Simulation summary

At the hybrid DFT (HSE06) level, rhombohedral Cr2S3 (#148) (temperature: 300) shows a share of the heat-carrying phonons' scattering that is by four-phonon collisions at 300 K by the Boltzmann equation in HSE06 of 3.6 % and a free path beyond which half of the heat is carried at 300 K by the Boltzmann equation in HSE06 of 81.5 nm. According to hybrid DFT (HSE06), MgNiO2 (#123) (temperature: 300) has a share of the heat-carrying phonons' scattering that is by four-phonon collisions at 300 K by the Boltzmann equation in HSE06 of 7.4 % and a free path beyond which half of the heat is carried at 300 K by the Boltzmann equation in HSE06 of 296.1 nm. At the hybrid DFT (HSE06) level, Bi2MnO4 (#14) (temperature: 300) shows a share of the heat-carrying phonons' scattering that is by four-phonon collisions at 300 K by the Boltzmann equation in HSE06 of 13.0 % and a free path beyond which half of the heat is carried at 300 K by the Boltzmann equation in HSE06 of 14.1 nm. According to hybrid DFT (HSE06), MoO(SO4) (P21/m) (temperature: 300) has a share of the heat-carrying phonons' scattering that is by four-phonon collisions at 300 K by the Boltzmann equation in HSE06 of 39.2 % and a free path beyond which half of the heat is carried at 300 K by the Boltzmann equation in HSE06 of 13.2 nm.